Simulation summary

Formula  Symmetry  Theory  Result
CaAg6Ge2  P4/mmm  r²SCAN+rVV10  K0 88 GPa
Pt2B  Pnnm  rev-vdW-DF2  volume 13.2 Å^3/atom